First-principles data

When MgAl3 (P4/mmm) is calculated with DFT-r2SCAN, the cell volume per atom is 17.3 Å^3/atom.

When Cu4Pt3O8 (R-3m) is calculated with r2SCAN+U, the magnetization M is 0.00 Bohr magnetons per atom.